DFT results

* cadmium zinc selenide (CdZnSe2) (No. 122), Sb-on-Se substitution (Sb_Se), 1 in 16: r2SCAN+D4 (remark: doubtful: it includes the strain energy of another functional's geometry) substitutional energy 2.51 eV
* titanium niobium carbide (TiNb4C4) (No. 87), O-on-C substitution (O_C), 1 in 16: r2SCAN meta-GGA substitutional energy -2.07 eV
* strontium gallium phosphide (SrGaP) (No. 62), As-on-P substitution (As_P), 1 in 8: WC (remark: doubtful: it includes the strain energy of another functional's geometry) substitutional energy 0.03 eV
* B5P3AsSb (R3m), S substituting for P (site 3 of 3), 1 in 12: PET-OMat-S (machine-learned potential) substitutional energy 1.56 eV